Simulation summary

compound; symmetry; case; method; result
Fe2CoNiAl4; P4/mmm, tetragonal; -; WC; electronic DOS in a window of about ±0.4 eV centered on the Fermi energy 0.561 states/eV per atom
ordered W0.5Mo0.5N; P3m1, trigonal; neutral carbon interstitial, 36-atom simulation cell; rev-vdW-DF2; electronic DOS in a window of about ±0.4 eV centered on the Fermi energy 0.495 states/eV per atom
VTaC2; R-3m, rhombohedral; molybdenum-for-vanadium substitution, doped with 25% molybdenum; DFT (LDA); electronic DOS in a window of about ±0.4 eV centered on the Fermi energy 0.429 states/eV per atom
Ti2CuAl; P4/mmm, tetragonal; neutral boron interstitial, 32-atom simulation cell; DFT-PBEsol; "electronic DOS in a window of about ±0.4 eV centered on the Fermi energy 0.964 states/eV per atom; spin polarization P close to the Fermi level -3.72 %; net magnetic moment of the simulation cell (spin only) 4.397 Bohr magnetons; maximum local spin moment 0.335 Bohr magnetons"